A substitutional As impurity at the O site in AgCNO (P2₁/m) (substituted fraction x = 1/8) was studied in optB88-vdW, where its theoretical largest eigenvalue gap in the neighborhood of the Fermi level equals 1.700 eV and its theoretical HOMO-LUMO gap equals 0.149 eV.
A sheet of HfZrS2Se2 was studied in HSE06, where its theoretical largest eigenvalue gap in the neighborhood of the Fermi level equals 1.607 eV and its theoretical HOMO-LUMO gap equals 1.607 eV.